Relaxed structures from a DFT study of interstitial Ag at the perfect screw dislocation in Si (Fd-3m)

They can include metastable forms and reference structures, such as a clean host or a free molecule. Learned potentials proposed many of the starting structures, and made any amorphous part.

The defect in the dipole's cell (AgSi576, charge +1), relaxed in r2SCAN:
577
Lattice="20.3435 -18.8596 1.9249 19.8426 18.8596 -1.9245 0 0 15.3992" pbc="T T T"
Si 28.891 9.817 -0.958
Si 13.287 8.964 -0.686
Si 26.656 9.08 -0.735
Si 13.28 6.608 -0.624
Si 24.412 13.011 -0.575
Si 17.762 5.879 -0.461
Si 24.436 5.943 -0.536
Si 19.98 6.687 -0.452
Si 19.973 9.043 -0.492
Si 15.506 9.772 -0.55
Si 22.194 9.849 -0.535
Si 15.507 12.129 -0.516
Si 22.189 12.207 -0.483
Si 17.724 12.934 -0.442
Si 17.788 3.525 -0.323
Si 17.705 15.289 -0.311
Si 19.915 16.106 -0.291
Si 13.567 -0.453 0.046
Si 15.73 0.365 -0.032
Si 39.065 0.387 0.009
Si 19.853 18.457 -0.045
Si 5.597 0.441 0.08
Si 28.793 0.542 0.266
Si 13.498 -2.812 0.356
Si 26.887 -2.707 0.438
Si 5.487 2.785 0.358
Si 34.528 3.469 0.387
Si 32.31 2.649 0.507
Si 11.315 -3.702 0.641
Si 7.719 3.507 0.608
Si 11.305 -6.021 0.716
Si 7.712 5.881 0.705
Si 29.153 -6.679 0.849
Si 30.02 6.677 0.843
Si 29.147 -9.043 0.923
Si 30.022 9.034 0.919
Si 9.054 -6.684 1.042
Si 9.93 9.011 0.976
Si 9.927 6.648 1.052
Si 31.366 -5.906 1.191
Si 27.767 3.703 1.241
Si 27.766 6.021 1.168
Si 12.164 9.758 1.196
Si 25.546 9.853 1.239
Si 31.366 -3.531 1.285
Si 12.203 2.677 1.349
Si 14.41 5.845 1.347
Si 25.545 12.217 1.3
Si 6.763 -2.664 1.377
Si 16.631 6.646 1.439
Si 23.321 6.714 1.404
Si 16.627 9.003 1.392
Si 23.318 9.071 1.373
Si 18.847 9.808 1.433
Si 14.385 12.912 1.397
Si 4.545 -3.486 1.5
Si 33.595 -2.803 1.532
Si 25.566 2.867 1.527
Si 14.423 3.487 1.492
Si 21.102 5.909 1.481
Si 18.84 12.163 1.477
Si 21.057 12.97 1.465
Si 10.284 -0.55 1.601
Si 18.912 2.74 1.635
Si 21.122 3.553 1.611
Si 21.03 15.323 1.605
Si 33.482 -0.458 1.808
Si 25.5 0.518 1.802
Si 23.299 -0.356 1.88
Si 2.199 0.417 1.906
Si 12.403 0.353 1.881
Si 18.981 0.389 1.9
Si 35.705 0.36 1.909
Si 16.776 -0.43 1.951
Si 6.676 -0.339 2.027
Si 19.159 -16.122 2.179
Si 21.37 -15.306 2.201
Si 21.149 -3.587 2.207
Si 16.822 -2.783 2.183
Si 23.32 -2.77 2.19
Si 21.348 -12.952 2.332
Si 19.068 -6.717 2.337
Si 21.289 -5.931 2.35
Si 14.611 -3.59 2.287
Si 35.658 2.703 2.263
Si 4.362 3.573 2.284
Si 16.88 -12.225 2.371
Si 23.567 -12.151 2.408
Si 16.867 -9.869 2.422
Si 23.565 -9.793 2.441
Si 19.088 -9.071 2.38
Si 14.629 -5.944 2.418
Si 14.657 -13.028 2.461
Si 25.796 -6.636 2.515
Si 10.152 -2.773 2.509
Ag 25.621 -1.98 2.493
Si 12.414 -9.089 2.62
Si 25.787 -8.992 2.579
Si 12.414 -6.741 2.628
Si 28.086 -3.517 2.629
Si 31.165 3.489 2.553
Si 28.034 -5.881 2.716
Si 8.814 2.867 2.655
Si 31.155 5.853 2.693
Si 28.85 0.583 2.786
Si 8.71 0.561 2.93
Si 28.893 9.831 2.899
Si 7.934 -5.866 3.034
Si 11.061 5.847 3.045
Si 32.514 -6.751 3.114
Si 28.917 2.885 3.084
Si 26.662 9.079 3.144
Si 7.945 -3.497 3.153
Si 30.282 -2.762 3.234
Si 11.061 3.481 3.183
Si 13.284 6.634 3.232
Si 26.662 6.722 3.157
Si 13.28 8.996 3.17
Si 24.436 5.947 3.33
Si 15.506 9.781 3.301
Si 22.191 9.842 3.312
Si 15.5 12.137 3.334
Si 24.409 13.001 3.264
Si 17.756 5.871 3.387
Si 19.975 6.68 3.395
Si 19.971 9.036 3.355
Si 22.187 12.199 3.363
Si 17.719 12.942 3.409
Si 34.719 -3.592 3.451
Si 3.395 -2.717 3.482
Si 15.562 2.699 3.473
Si 17.777 3.514 3.523
Si 24.447 3.594 3.465
Si 17.697 15.297 3.542
Si 36.93 -2.785 3.553
Si 22.241 2.773 3.557
Si 19.907 16.109 3.564
Si 3.242 -0.378 3.821
Si 36.878 -0.432 3.783
Si 26.876 -0.265 3.819
Si 15.602 0.357 3.827
Si 22.287 0.42 3.822
Si 39.084 0.385 3.834
Si 19.833 18.458 3.83
Si 13.377 -0.46 3.928
Si 20.095 -0.399 3.852
Si 5.407 0.436 3.898
Si 32.516 0.361 3.858
Si 22.496 -16.094 4.1
Si 18.032 -15.346 4.138
Si 17.927 -3.573 4.13
Si 20.131 -2.748 4.125
Si 30.401 -0.543 4.14
Si 13.485 -2.804 4.206
Si 5.473 2.794 4.21
Si 18.005 -12.991 4.275
Si 24.688 -12.933 4.336
Si 20.226 -12.185 4.267
Si 20.215 -9.829 4.308
Si 15.749 -6.729 4.331
Si 22.43 -6.672 4.305
Si 17.967 -5.928 4.258
Si 24.642 -3.549 4.325
Si 34.524 3.489 4.25
Si 13.542 -12.241 4.433
Si 15.755 -9.085 4.364
Si 22.439 -9.029 4.352
Si 24.665 -5.898 4.405
Si 32.303 2.684 4.389
Si 26.912 -12.154 4.508
Si 13.537 -9.888 4.499
Si 26.914 -9.799 4.523
Si 11.254 -3.526 4.456
Si 26.967 -2.721 4.514
Si 7.658 3.683 4.495
Si 11.264 -5.9 4.553
Si 7.671 6.002 4.571
Si 29.158 -6.696 4.707
Si 30.021 6.654 4.685
Si 29.144 -9.053 4.772
Si 9.934 9.019 4.829
Si 30.019 9.017 4.763
Si 9.049 -6.666 4.901
Si 9.924 6.662 4.898
Si 31.408 -6.024 5.026
Si 27.805 5.89 5.033
Si 31.428 -3.704 5.106
Si 27.815 3.516 5.132
Si 12.162 9.774 5.073
Si 25.53 9.876 5.087
Si 6.772 -2.696 5.197
Si 12.213 2.647 5.226
Si 14.409 5.832 5.194
Si 16.628 9 5.239
Si 23.311 9.074 5.224
Si 25.53 12.229 5.154
Si 4.551 -3.502 5.337
Si 14.432 3.469 5.345
Si 21.095 5.911 5.329
Si 16.631 6.641 5.289
Si 23.311 6.719 5.258
Si 18.849 9.807 5.28
Si 18.844 12.164 5.322
Si 14.387 12.913 5.257
Si 21.063 12.974 5.312
Si 33.61 -2.81 5.383
Si 25.579 2.805 5.387
Si 21.041 15.33 5.45
Si 8.69 0.531 5.45
Si 18.904 2.739 5.481
Si 21.114 3.555 5.459
Si 33.673 -0.452 5.694
Si 6.571 -0.372 5.731
Si 18.964 0.387 5.727
Si 25.675 0.464 5.7
Si 16.774 -0.434 5.754
Si 23.459 -0.372 5.75
Si 2.197 0.414 5.805
Si 35.836 0.363 5.769
Si 12.299 0.322 5.874
Si 19.166 -16.125 6.024
Si 21.378 -15.316 6.047
Si 16.809 -2.784 6.03
Si 14.603 -3.596 6.135
Si 21.281 -3.535 6.066
Si 23.492 -2.706 6.137
Si 35.679 2.702 6.106
Si 4.358 3.571 6.14
Si 21.353 -12.961 6.18
Si 16.884 -12.213 6.225
Si 19.097 -9.053 6.234
Si 19.088 -6.697 6.192
Si 21.309 -5.891 6.205
Si 14.663 -13.014 6.323
Si 23.572 -12.16 6.259
Si 16.876 -9.856 6.275
Si 23.564 -9.805 6.292
Si 14.627 -5.95 6.26
Si 12.406 -9.09 6.443
Si 25.795 -9.033 6.43
Si 12.405 -6.733 6.43
Si 25.791 -6.674 6.375
Si 8.822 2.752 6.361
Si 31.128 3.483 6.433
Si 28.07 -3.554 6.522
Si 10.161 -2.883 6.502
Si 28.023 -5.911 6.574
Si 31.136 5.852 6.552
Si 30.367 -0.577 6.664
Si 28.89 9.816 6.742
Si 10.265 -0.578 6.779
Si 7.917 -5.861 6.893
Si 11.044 5.841 6.888
Si 32.509 -6.731 7.014
Si 7.914 -3.496 7.032
Si 30.302 -2.884 6.963
Si 11.03 3.475 7.004
Si 26.653 6.73 6.958
Si 13.287 8.963 7.014
Si 26.655 9.078 6.965
Si 28.92 2.759 7.077
Si 13.28 6.608 7.075
Si 15.506 9.772 7.15
Si 24.411 13.011 7.125
Si 17.762 5.878 7.238
Si 24.436 5.938 7.169
Si 19.979 6.686 7.248
Si 19.973 9.043 7.207
Si 22.193 9.851 7.165
Si 15.507 12.129 7.184
Si 22.188 12.208 7.216
Si 34.716 -3.593 7.309
Si 3.415 -2.719 7.323
Si 15.578 2.707 7.331
Si 24.445 3.584 7.302
Si 17.725 12.934 7.257
Si 36.925 -2.782 7.415
Si 22.236 2.771 7.398
Si 17.788 3.524 7.377
Si 17.706 15.289 7.388
Si 19.915 16.106 7.409
Si 32.402 0.325 7.564
Si 22.284 0.417 7.628
Si 13.567 -0.453 7.746
Si 3.372 -0.376 7.678
Si 20.077 -0.403 7.679
Si 26.672 -0.37 7.722
Si 36.877 -0.433 7.683
Si 15.731 0.365 7.667
Si 39.066 0.387 7.709
Si 19.853 18.457 7.655
Si 5.597 0.44 7.779
Si 20.145 -2.753 7.95
Si 22.49 -16.093 7.961
Si 18.045 -15.338 7.983
Si 17.934 -3.566 7.971
Si 28.791 0.536 7.988
Si 18.014 -12.985 8.123
Si 20.232 -12.181 8.112
Si 17.961 -5.922 8.105
Si 24.643 -3.511 8.106
Si 13.496 -2.812 8.058
Si 5.487 2.784 8.058
Si 34.529 3.471 8.087
Si 24.69 -12.934 8.196
Si 20.222 -9.826 8.156
Si 15.75 -9.083 8.214
Si 22.443 -9.024 8.2
Si 15.742 -6.726 8.182
Si 22.435 -6.668 8.151
Si 24.658 -5.869 8.248
Si 32.311 2.65 8.209
Si 13.526 -12.23 8.286
Si 13.522 -9.866 8.347
Si 11.313 -3.702 8.342
Si 26.861 -2.693 8.275
Si 7.719 3.504 8.308
Si 26.906 -12.138 8.408
Si 26.912 -9.789 8.405
Si 11.304 -6.021 8.416
Si 7.713 5.878 8.406
Si 30.016 6.672 8.543
Si 29.151 -9.053 8.63
Si 29.158 -6.693 8.563
Si 30.021 9.03 8.618
Si 9.053 -6.685 8.742
Si 9.933 9.003 8.679
Si 9.929 6.642 8.754
Si 31.369 -5.909 8.896
Si 27.752 3.689 8.942
Si 27.764 6.008 8.868
Si 12.166 9.755 8.897
Si 25.545 9.853 8.938
Si 31.377 -3.534 9.004
Si 12.203 2.677 9.048
Si 14.409 5.845 9.047
Si 25.544 12.217 9
Si 6.762 -2.664 9.076
Si 16.631 6.646 9.138
Si 23.32 6.717 9.102
Si 16.627 9.002 9.091
Si 23.317 9.073 9.072
Si 18.846 9.809 9.131
Si 14.386 12.91 9.098
Si 4.544 -3.485 9.199
Si 33.601 -2.803 9.241
Si 25.566 2.801 9.227
Si 14.423 3.487 9.19
Si 21.102 5.909 9.178
Si 18.84 12.164 9.176
Si 21.057 12.971 9.165
Si 10.283 -0.55 9.299
Si 18.912 2.738 9.334
Si 21.122 3.552 9.309
Si 21.03 15.324 9.305
Si 33.481 -0.458 9.511
Si 25.496 0.442 9.543
Si 16.777 -0.431 9.649
Si 23.334 -0.381 9.609
Si 2.2 0.417 9.606
Si 12.402 0.353 9.579
Si 18.983 0.388 9.598
Si 35.704 0.361 9.61
Si 6.676 -0.339 9.726
Si 19.16 -16.121 9.879
Si 21.37 -15.306 9.901
Si 21.272 -3.542 9.906
Si 16.823 -2.784 9.881
Si 21.348 -12.952 10.032
Si 19.084 -6.703 10.036
Si 21.302 -5.896 10.048
Si 14.612 -3.59 9.986
Si 23.481 -2.723 9.954
Si 35.659 2.704 9.963
Si 4.362 3.573 9.984
Si 16.882 -12.221 10.071
Si 23.567 -12.151 10.108
Si 16.873 -9.863 10.122
Si 23.566 -9.793 10.141
Si 19.095 -9.059 10.08
Si 14.628 -5.945 10.117
Si 14.659 -13.025 10.161
Si 25.792 -6.634 10.218
Si 10.149 -2.773 10.208
Si 12.413 -9.09 10.32
Si 25.786 -8.989 10.281
Si 12.414 -6.742 10.328
Si 28.048 -3.502 10.298
Si 31.157 3.483 10.253
Si 28.029 -5.871 10.413
Si 8.814 2.866 10.355
Si 31.153 5.848 10.392
Si 28.809 0.564 10.507
Si 8.71 0.56 10.63
Si 28.892 9.831 10.598
Si 7.933 -5.866 10.733
Si 11.062 5.844 10.747
Si 32.516 -6.754 10.817
Si 28.909 2.87 10.78
Si 26.662 9.078 10.842
Si 7.943 -3.497 10.853
Si 30.256 -2.772 10.936
Si 11.062 3.479 10.884
Si 13.285 6.632 10.932
Si 26.662 6.721 10.853
Si 13.281 8.994 10.871
Si 24.437 5.943 11.022
Si 15.507 9.779 11.001
Si 22.191 9.843 11.011
Si 15.502 12.135 11.034
Si 24.409 13.001 10.963
Si 24.45 3.591 11.144
Si 17.755 5.871 11.085
Si 19.974 6.682 11.092
Si 19.97 9.037 11.053
Si 22.187 12.2 11.063
Si 17.719 12.941 11.109
Si 34.725 -3.594 11.156
Si 3.396 -2.717 11.181
Si 15.561 2.699 11.171
Si 17.776 3.515 11.221
Si 17.7 15.297 11.243
Si 36.934 -2.785 11.255
Si 22.241 2.776 11.254
Si 19.909 16.109 11.264
Si 26.774 -0.335 11.405
Si 3.242 -0.377 11.52
Si 36.878 -0.432 11.483
Si 15.599 0.357 11.523
Si 22.281 0.426 11.513
Si 39.085 0.385 11.534
Si 19.834 18.459 11.529
Si 13.375 -0.46 11.626
Si 20.094 -0.4 11.551
Si 5.407 0.436 11.598
Si 32.505 0.357 11.556
Si 22.496 -16.094 11.799
Si 18.033 -15.345 11.837
Si 17.94 -3.571 11.82
Si 20.149 -2.752 11.795
Si 30.386 -0.548 11.834
Si 24.634 -3.492 11.933
Si 13.482 -2.804 11.903
Si 5.473 2.794 11.909
Si 34.522 3.488 11.949
Si 18.007 -12.989 11.975
Si 24.688 -12.933 12.035
Si 20.227 -12.182 11.966
Si 20.219 -9.825 12.007
Si 22.442 -9.021 12.05
Si 15.751 -6.728 12.029
Si 22.435 -6.662 11.997
Si 17.968 -5.926 11.954
Si 13.54 -12.242 12.132
Si 15.755 -9.085 12.062
Si 24.657 -5.854 12.095
Si 26.851 -2.663 12.057
Si 32.301 2.682 12.086
Si 26.912 -12.155 12.207
Si 13.537 -9.889 12.198
Si 26.913 -9.801 12.221
Si 11.252 -3.526 12.154
Si 7.659 3.683 12.194
Si 11.263 -5.901 12.252
Si 7.672 6.001 12.27
Si 29.156 -6.699 12.396
Si 30.021 6.655 12.383
Si 29.144 -9.055 12.47
Si 9.934 9.02 12.527
Si 30.019 9.018 12.461
Si 9.049 -6.666 12.6
Si 9.924 6.662 12.598
Si 31.405 -6.026 12.726
Si 27.805 5.893 12.73
Si 31.423 -3.706 12.798
Si 27.814 3.519 12.823
Si 12.162 9.774 12.773
Si 25.531 9.876 12.785
Si 6.772 -2.696 12.897
Si 12.213 2.647 12.927
Si 14.41 5.831 12.895
Si 16.628 9 12.939
Si 23.312 9.074 12.922
Si 25.53 12.229 12.853
Si 4.551 -3.502 13.037
Si 14.432 3.469 13.045
Si 21.093 5.916 13.026
Si 16.631 6.641 12.989
Si 23.311 6.719 12.95
Si 18.85 9.807 12.98
Si 18.845 12.164 13.022
Si 14.386 12.912 12.956
Si 21.064 12.974 13.012
Si 33.606 -2.812 13.082
Si 25.579 2.807 13.066
Si 8.69 0.531 13.151
Si 18.902 2.741 13.179
Si 21.11 3.563 13.151
Si 21.042 15.33 13.151
Si 25.681 0.467 13.328
Si 33.669 -0.453 13.39
Si 6.571 -0.372 13.431
Si 23.459 -0.357 13.438
Si 18.956 0.389 13.419
Si 16.769 -0.434 13.451
Si 2.197 0.415 13.505
Si 35.833 0.362 13.467
Si 12.299 0.322 13.574
Si 19.167 -16.125 13.723
Si 21.378 -15.315 13.746
Si 16.808 -2.784 13.715
Si 14.602 -3.596 13.829
Si 21.272 -3.534 13.751
Si 23.478 -2.699 13.776
Si 35.678 2.701 13.804
Si 4.359 3.573 13.84
Si 21.353 -12.96 13.879
Si 16.883 -12.213 13.923
Si 19.097 -9.053 13.931
Si 19.087 -6.697 13.888
Si 21.307 -5.89 13.896
Si 14.662 -13.015 14.021
Si 23.573 -12.158 13.957
Si 16.875 -9.856 13.973
Si 23.564 -9.803 13.988
Si 14.626 -5.95 13.957
Si 12.406 -9.089 14.141
Si 25.793 -9.025 14.122
Si 12.404 -6.733 14.129
Si 25.785 -6.663 14.055
Si 28.051 -3.538 14.052
Si 8.822 2.753 14.061
Si 31.13 3.487 14.129
Si 10.161 -2.883 14.201
Si 31.137 5.855 14.25
Si 28.015 -5.895 14.251
Si 30.368 -0.578 14.35
Si 10.265 -0.578 14.479
Si 7.917 -5.861 14.592
Si 30.273 -2.882 14.638
Si 11.044 5.843 14.588
Si 32.508 -6.731 14.711
Si 7.914 -3.496 14.732
Si 11.03 3.476 14.705
Si 26.654 6.732 14.654
Si 28.921 2.769 14.769
Si 34.717 -3.594 15.006
Si 3.416 -2.719 15.024
Si 15.579 2.707 15.031
Si 24.442 3.59 14.981
Si 36.925 -2.783 15.113
Si 22.229 2.786 15.09
Si 32.4 0.323 15.262
Si 22.266 0.436 15.296
Si 3.373 -0.376 15.378
Si 20.065 -0.397 15.375
Si 36.877 -0.433 15.381
Si 26.669 -0.339 15.362
Si 20.118 -2.75 15.623
Si 22.49 -16.092 15.66
Si 18.044 -15.34 15.682
Si 17.914 -3.569 15.662
Si 24.594 -3.531 15.74
Si 18.013 -12.986 15.821
Si 20.231 -12.183 15.811
Si 22.43 -6.671 15.844
Si 17.958 -5.925 15.801
Si 24.69 -12.932 15.895
Si 20.219 -9.828 15.854
Si 15.749 -9.084 15.912
Si 22.441 -9.027 15.898
Si 15.739 -6.727 15.88
Si 24.657 -5.884 15.942
Si 13.527 -12.229 15.985
Si 13.522 -9.865 16.046
Si 26.906 -12.134 16.106
Si 26.911 -9.784 16.097
